First-principles data

Q: What does DD-PBE0 on HSE06 geometries give for a defect pair of substitutional sulfur on the oxygen site and substitutional germanium on the silicon site in quartz (SiO2) (P3221) (charge -1, spin 1/2, about C1 symmetry, nucleus: Si with 4 O at 1.58 to 1.63 Å, 3.22 Å from the atom with the most spin) (remark: a lower, rearranged state exists)?
A: The net spin within the atom's Voronoi cell is 0.003 electrons.